Simulation summary

electron-attachment-induced CO loss from gas-phase MoCl(CO) giving MoCl⁻ by B2GP-PLYP-D3(BJ)//ωB97X-D3(BJ) (remark: not checked against measurements; a ground state's spin is unsure) => thermochemical threshold energy at 0 K 0.40 eV
dissociative electron attachment to gas-phase VF5 yielding VF4⁻ + F by B2GP-PLYP-D3(BJ)//ωB97X-D3(BJ) (remark: not checked against measurements) => thermochemical threshold energy at 0 K -0.27 eV